| Compound | Space group | System | Method | Remark | G$_{ball}$/W [G₀/nm] | Specific ballistic conductance G$_{b}$/A [×10¹⁵ S/m²] | Ballistic conductance per area normalized to the bulk value | Conductivity relative to bulk at the same constant relaxation time |
|---|---|---|---|---|---|---|---|---|
| AsNb | I4$_{1}$md | free-standing (100) nanofilm (thickness 0.69 nm), slab of 4 atomic layers, ordered O adlayer (2.4 atoms/nm²) on the top surface, 300 K, transport along [010] | PBEsol on rescaled r2SCAN geometries | not checked against measurements; a slightly lower magnetic state may exist | 2.94 | 0.331 | 6.10 | 2.41 |